Q: What does DFT (PBEsol) give for B2 Ga1 Sb3 (space group P3m1)?
A: The DOS near E$_{F}$ (about ±0.2 eV) is 0.135 states/eV per atom.

Task: estimate the DFT-LDA result for AuAgSn (space group P4/nmm).
Answer: DOS near E$_{F}$ (about ±0.2 eV) 0.342 states/eV per atom

Q: What does r2SCAN meta-GGA give for Al1 V1 (space group Cmmm)?
A: The DOS near E$_{F}$ (about ±0.2 eV) is 0.561 states/eV per atom, the mean Fermi speed is 3.878 10⁵ m/s, the directionally averaged bare plasma frequency is 4.642 eV and the ρ$_{0λ}$ averaged over transport directions is 11.82 10⁻¹⁶ Ω m².

Task: estimate the LAK result for Mo8 Ta1 (space group I4/mmm) (at p = 1.5 GPa).
Answer: DOS near E$_{F}$ (about ±0.2 eV) 0.461 states/eV per atom

Task: estimate the HSE06 hybrid DFT result for Al1 Sc1 Si1 (space group I4$_{1}$md).
Answer: DOS near E$_{F}$ (about ±0.2 eV) 0.140 states/eV per atom

Task: estimate the WC result for Ag1 Al3 Ge2 Mg3 (space group P$\bar{6}$2m).
Answer: DOS near E$_{F}$ (about ±0.2 eV) 0.310 states/eV per atom

Task: estimate the HSE03+SOC result for Au2 Ba2 Ge4 Sb1 Sn1 (space group Amm2).
Answer: DOS near E$_{F}$ (about ±0.2 eV) 0.274 states/eV per atom

Q: What does DFT (PBEsol) give for Nb1 O6 Pb2 Sn1 (space group R3m)?
A: The DOS near E$_{F}$ (about ±0.2 eV) is 0.266 states/eV per atom.

Q: What does r2SCAN meta-GGA give for Al1 N1 P1 Sb1 (space group P222$_{1}$) (using the GaAlNP cell parameters)?
A: The DOS near E$_{F}$ (about ±0.2 eV) is 0.144 states/eV per atom.

Task: estimate the WC result for Ga2 N1 P1 (space group R3m) (uniaxially strained by -1% along [1$\bar{1}$00]).
Answer: DOS near E$_{F}$ (about ±0.2 eV) 0.078 states/eV per atom

Q: What does HSE12 give for NbPt2 (space group Fd-3m) (on the lattice of NbCo2)?
A: The DOS near E$_{F}$ (about ±0.2 eV) is 0.673 states/eV per atom.

Q: What does r2SCAN-L give for Ba1 Ge1 P1 (space group P$\bar{6}$m2)?
A: The DOS near E$_{F}$ (about ±0.2 eV) is 0.452 states/eV per atom and the mean Fermi speed is 6.130 10⁵ m/s.

Task: estimate the r2SCAN meta-GGA result for Al2 Ba1 Sr1 (space group Amm2).
Answer: DOS near E$_{F}$ (about ±0.2 eV) 1.008 states/eV per atom, mean Fermi speed 2.693 10⁵ m/s, directionally averaged bare plasma frequency 2.650 eV and ρ$_{0λ}$ averaged over transport directions 22.44 10⁻¹⁶ Ω m²

Q: What does r2SCAN meta-GGA give for As2 In4 N1 P1 (space group R3m) (uniaxially strained by +1% along [1$\bar{1}$00])?
A: The DOS near E$_{F}$ (about ±0.2 eV) is 0.078 states/eV per atom, the E$_{strain}$ is 0.503 meV atom⁻¹ and the uniaxial stress σ (positive in tension) is 0.677 GPa.

Q: What does DFT-LDA give for Ag2 C1 Ti2 (space group R$\bar{3}$m)?
A: The DOS near E$_{F}$ (about ±0.2 eV) is 0.542 states/eV per atom.

Task: estimate the OFR2 result for Ag2 Ge1 Se1 Te3 Zn1 (space group Cm).
Answer: DOS near E$_{F}$ (about ±0.2 eV) 0.094 states/eV per atom